{"compound": "Cu2CdSn0.083Ge0.917Se4", "space_group": "I-42m, No. 121", "system": "random mixed crystal", "method": "DFT (r2SCAN)", "formation energy per atom [eV/atom]": -0.42}
{"compound": "AgInxGa1−xSe2 (x = 0.875)", "space_group": "I-42d, No. 122", "system": "random mixed crystal", "method": "r2SCAN+rVV10", "formation energy per atom [eV/atom]": -0.50}
{"compound": "FeO7RhSr3", "space_group": "I4mm, No. 107", "method": "DFT (r2SCAN)", "formation energy per atom [eV/atom]": -2.23}
{"compound": "BaN2", "space_group": "C2/c, No. 15", "method": "DFT (r2SCAN)", "formation energy per atom [eV/atom]": -0.68, "measured": "formation enthalpy = -41 kcal/mol (298 K)"}
{"compound": "bismuthinite (Bi2S3)", "method": "r2SCAN+rVV10", "formation energy per atom [eV/atom]": -0.45, "measured": "formation enthalpy = -143.1 kJ/mol (bismuthinite)"}
{"compound": "PbxAg1−xTe (x = 0.733)", "space_group": "Fm-3m, No. 225", "system": "random mixed crystal", "method": "r2SCAN+rVV10", "formation energy per atom [eV/atom]": -0.31}
{"compound": "Ag2GeMgTe4", "space_group": "I-42m, No. 121", "method": "r2SCAN+rVV10", "formation energy per atom [eV/atom]": -0.28}
{"compound": "Ag2CoScF7", "space_group": "Imma", "method": "r2SCAN+U", "formation energy per atom [eV/atom]": -2.61}